DFT results

Compound; Space group; Case; Functional; Remark; Result
Rb2LaNb2O7Cl; #123; conduction electrons; HSE06+SOC; -; "Seebeck coefficient at 300 K (doping 1e+18 per cm³) -470 μV/K; Seebeck coefficient at 300 K (doping 1e+19 per cm³) -274 μV/K; Seebeck coefficient at 300 K (doping 1e+20 per cm³) -108 μV/K; Seebeck coefficient at 300 K (doping 1e+21 per cm³) -15 μV/K"
Ag3SiF7; #8; -; r2SCAN; signs depend on the cell's orientation; "piezoelectric stress coefficient (e11) -0.73 C/m²; piezoelectric stress coefficient (e12) -0.62 C/m²; piezoelectric stress coefficient (e13) 0.63 C/m²; piezoelectric stress coefficient (e15) -0.03 C/m²; piezoelectric stress coefficient (e24) -0.05 C/m²; piezoelectric stress coefficient (e26) -0.28 C/m²"